1. h-boron nitride, (N_B + B_N) complex, at the measured lattice, charge +1, spin 1/2, about Cs symmetry, nucleus: B with 2 N at 1.38 to 1.41 Å and 1 B at 1.69 Å, 2.41 Å from the atom with the most spin: r2SCAN on HSE06 geometries ¹¹B quadrupolar coupling constant CQ 4.29 MHz, spin-up minus spin-down electron count in the atom's Voronoi cell 0.021 electrons